DFT results

## Ti₅Rh₃ (P6₃/mcm), Mo atom occupying a Ti lattice site (8-fold site), site fraction 1/20
MS-PBEl results
density of states within about 0.4 eV of the Fermi level: 1.030 states/eV per atom

## MoRh₂Co (I4/mmm), (100)-oriented surface, 5.6-Å-thick slab
r2SCAN results
surface energy: 2.90 J/m²

## CaCoGa4 (Pmma), neutral Ga-on-Ca antisite, 24-atom cell
PBEsol results
density of states within about 0.4 eV of the Fermi level: 0.384 states/eV per atom

## HfTa₂NbC₄ (Pmm2), Sn atom occupying a Ta lattice site (site 2 of 2), site fraction 1/8
LDA results
remark: doubtful: it includes the strain energy of another functional's geometry
substitution energy: 5.39 eV

## Au₂Cu (I4/mmm), (001)-oriented surface, 11.0-Å-thick slab
AM05 results
remark: doubtful: it includes the strain energy of another functional's geometry
surface energy: 1.11 J/m²

## VNiGa₂ (P4/mmm)
r2SCAN results
density of states within about 0.2 eV of the Fermi level: 0.493 states/eV per atom
mean Fermi velocity: 3.711 10⁵ m/s

## NbVInC (P3̄m1)
PBEsol results
density of states within about 0.4 eV of the Fermi level: 0.584 states/eV per atom

## Zr₃Ti₃GaSb₂ (P6̄2m)
r2SCAN results
density of states within about 0.4 eV of the Fermi level: 0.513 states/eV per atom

## Hf₁₀Ga₆N (P3̄1m)
MACE-MPA-0 (machine-learned potential) results
bulk modulus: 122 GPa

## Pd₆Ag₂B (Fm3̄m), (111)-oriented surface, 18.5-Å-thick slab
r2SCAN+SOC results
remark: doubtful
density of states within about 0.2 eV of the Fermi level: 0.426 states/eV per atom

## LaGa₃Al (I4mm)
r2SCAN results
density of states within about 0.2 eV of the Fermi level: 0.331 states/eV per atom

## CsMnInCl₆ (P312)
PBEsol results
magnetic moment: 0.56 μB per atom